First-principles data

formula	space group	case	functional	remark	isotropic ¹³C hyperfine coupling constant [MHz]	dipolar ¹³C hyperfine coupling constant T (A∥ = a<sub>iso</sub> + 2T) [MHz]	spin density integrated over the atom's Voronoi cell [electrons]	s-projected spin magnetization within the atom's PAW sphere [electrons]
3C-silicon carbide	#216	substitutional O impurity at the C site, 3C polytype, charge +1, spin 1/2, about Td symmetry, nucleus: C with 4 Si at 1.88 to 1.89 Å, 4.66 Å from the atom with the most spin, mean of 12 alike	HSE	the cell is far too small for this state	19.1	0.03	0.003	0.003